DFT results

Compound	Space group	System	Theory	ΔE$_f$ [eV]
ZrAuGe2	P4/mmm	neutral Ge-on-Au antisite, 32-atom cell, from the pure elements	MACE-MPA-0 (machine-learned potential)	0.75